First-principles data

- bixbyite In₂O₃, Be substitutional on In, charge +1, spin 1, on the In site with 6 O at a mean 2.19 Å, about C1 symmetry, nucleus: In with 6 O at 2.14 to 2.32 Å, 2.14 Å from the atom with the most spin: HSE06 (remark: a lower, rearranged state exists; the isotropic part lacks core polarization) ¹¹⁵In HFC tensor principal value closest to zero -60.6 MHz, A(¹¹⁵In) principal value (second largest in magnitude) -62.9 MHz, largest-magnitude principal value of the ¹¹⁵In hyperfine tensor -66.0 MHz